Computed values

crystal; space group; case; theory; result
Ru2WO7; Pc; -; r²SCAN+rVV10; cell volume per atom 10.9 A^3/atom
triclinic BiPtS3; P-1, No. 2; -; r²SCAN+rVV10; "theoretical density 6.98 g cm⁻³; decomposition energy ΔE_d (compound minus competing phases) 90 meV per atom; cohesive energy 3.95 eV atom⁻¹; density of states at the Fermi energy 0.17 per eV per atom"
Sr2La2O5; P-3m1; -; r2SCAN; ΔE_f -3.27 eV atom⁻¹
W3O5; Pnma; -; HSE06; magnetization M 0.00 Bohr magnetons per atom
triclinic Mo2O5V; P-1, No. 2; -; r²SCAN+U; "theoretical density 5.79 g cm⁻³; decomposition energy ΔE_d (compound minus competing phases) 73 meV per atom"
NdInVN3; Cmcm; -; r2SCAN; ΔE_f -0.66 eV atom⁻¹
Sm4EuNi3C; C2/m; -; r2SCAN; ΔE_f -0.27 eV atom⁻¹
WAl2As4; P21; -; r²SCAN+rVV10; cell volume per atom 20.4 A^3/atom
monoclinic As2HgNa2Zn; P2_1/m, No. 11; -; r²SCAN+rVV10; ΔE_f -0.42 eV atom⁻¹
orthorhombic N3TaTi; Pnma, No. 62; -; r2SCAN; ΔE_f -1.33 eV atom⁻¹
cubic O4TiV2; Fd-3m, No. 227; -; r2SCAN; magnetization M 0.00 Bohr magnetons per atom
tetragonal Al2AsSb; P-4m2, No. 115; -; a photovoltaic cell's simulation (drift-diffusion, with HSE06's gap and AMSET on r²SCAN's bands); "laser power converter efficiency at a wavelength of 405 nm 21.6 %; fill factor under 405 nm laser illumination 81 %; J_sc/P_in (405 nm laser) 316 mA/W; PV cell open circuit voltage under laser light (λ = 405 nm) 0.84 V"
orthorhombic Nb5S8V; Pbam, No. 55; -; r2SCAN; bulk modulus 109 GPa
α-arsenic(III) telluride; C2/m, No. 12; (401) slab; r²SCAN+rVV10; surface energy 0.23 J/m2
Y2ScBi2Te; P63/mmc; (10-12) surface; r2SCAN; WF 2.90 eV
rhombohedral nickel(II) stannate (NiSnO3); R3c, No. 161; -; HSE06; mean altermagnetic spin-splitting energy calculated with the HSE06 hybrid functional 0.031 eV